Task: estimate the PBE0-D3(BJ)/SMD//B3LYP-D4 with 12 explicit outer waters result for the aqueous ligand substitution [BF2(OH)2]⁻ + HF → [BF3(OH)]⁻ + H2O (remark: not checked against measurements, and ωB97M-V/SMD's mean absolute error on binding constants is 1.8 log units).
Answer: log10 of the equilibrium constant at 25 °C 3.2